Computed values

When Sr2ZrRuO6 [#87] is calculated with r²SCAN, the V/N is 13.0 Å³/atom.
We ran PBE+D3(BJ) on ordered ReMoS1.5Te2.5 [#6] and found that its V/N is 21.9 Å³/atom.